Simulation summary

Compound	Symmetry	System	Theory	Result
cubic SnCuNi2	F-43m	P = 4 GPa	DFT-LDA	electronic density of states near the Fermi level (within about 0.2 eV) 0.555 states/eV per atom; average Fermi velocity 6.177 10⁵ m/s
PtCd2Zn	P4/mmm	-2% uniaxial strain along [001]	DFT (PBE)	electronic density of states near the Fermi level (within about 0.2 eV) 0.340 states/eV per atom; average Fermi velocity 9.757 10⁵ m/s
rhombohedral FeRuBi2O6	R3	-	r2SCAN meta-GGA	electronic density of states near the Fermi level (within about 0.2 eV) 0.596 states/eV per atom; electron spin polarization in an energy window around EF 2.05 %; largest atomic spin magnetic moment 3.925 μB
monoclinic Sn5In2	C2/m	[100] axis strained by +2%, remaining dimensions unchanged	DFT (PBE)	electronic density of states near the Fermi level (within about 0.2 eV) 0.518 states/eV per atom
PtVCSn	P3m1	at 12 GPa	DFT (PBEsol)	electronic density of states near the Fermi level (within about 0.2 eV) 0.575 states/eV per atom
hexagonal Zn2SrBaGe2	P-6m2	-	RPBE	electronic density of states near the Fermi level (within about 0.2 eV) 0.345 states/eV per atom
tetragonal niobium dioxide (NbO2)	I41/amd	-	revPBE	electronic density of states near the Fermi level (within about 0.2 eV) 0.262 states/eV per atom
rock-salt SiC	Fm-3m	-	DFT (PBE)	electronic density of states near the Fermi level (within about 0.2 eV) 0.153 states/eV per atom; average Fermi velocity 4.992 10⁵ m/s; total energy with respect to the P63mc structure 743.5 meV per atom